Simulation summary

Experiment gives CS2 (phase not stated) at ambient pressure a density of 1.5539 g/cm³ (157.5 K). With r2SCAN+D3(BJ), we obtain for CS2 (space group R-3c) (under an applied pressure of 2 GPa) a unit cell dimension a of 11.31 Å, a unit-cell parameter c of 14.24 Å, a mass per unit volume of 1.923 g/cc, a mean distance to the closest neighbouring atom of 1.549 Å, a minimum distance from S to its nearest neighbors of 1.547 Å and a longest S bond length in the first coordination shell of 1.549 Å. With DD-RSH-CAM, we obtain for BrHIRb (space group Pm) a calculated direct band gap of 6.703 eV. Calculations on InIr3V2 (space group P4/mmm) with hybrid DFT (HSE06) yield an electronic DOS in a window of about ±0.2 eV centered on the Fermi energy of 0.780 states/eV per atom. Calculations on AgMnPt (space group I4mm) with DFT (LDA) yield an electronic DOS in a window of about ±0.2 eV centered on the Fermi energy of 0.631 states/eV per atom, a mean Fermi speed of 3.759 10⁵ m/s, a spin polarization ratio near the Fermi energy of 8.40 % and a max. atomic spin moment ms of 3.425 Bohr magnetons. Calculations on CaGe2Sc (space group Amm2) with DFT (r2SCAN) yield an electronic DOS in a window of about ±0.2 eV centered on the Fermi energy of 0.566 states/eV per atom, a mean Fermi speed of 3.739 10⁵ m/s, a direction-averaged Drude plasma frequency of 3.325 eV and a direction-averaged resistivity scaling figure of merit (ρ0λ) of 18.85 10⁻¹⁶ Ω m². With DFT (r2SCAN), we obtain for ordered Ge0.5Si5.5C (space group R3m) (-2.4% uniaxial deformation along [0001], cell otherwise fixed) a mean distance to the closest neighbouring atom of 2.151 Å, a minimum distance from Ge to its nearest neighbors of 2.285 Å and a longest Ge bond length in the first coordination shell of 2.329 Å. Calculations on RuNO2F6 (space group Cmmm) (at 6 GPa) with r2SCANh yield a max. atomic spin moment ms of 1.856 Bohr magnetons. Calculations on Li2YAlO4 (space group I-42m) with G0W0+BSE yield an exciton binding energy (lowest direct state) of 0.822 eV and a real part of the complex refractive index at 589 nm with excitonic effects of 1.967. Calculations on BiIn2N6Sc3 (space group P3m1) with PET-OMat-S (machine-learned potential) yield a bulk modulus B of 169 GPa. Calculations on YSc2InN4 (space group Cmmm) (+0.5% biaxial strain in the (001) plane) with DFT (r2SCAN) yield a mean atomic volume of 12.7 Å³/atom. Calculations on NbTa7 (space group P4/mmm) with LDA (VWN) yield a calculated energy band gap of 0.00 eV. With DFT-PBEsol, we obtain for FRb3Te (space group Pm-3m) a mean atomic volume of 32.7 Å³/atom.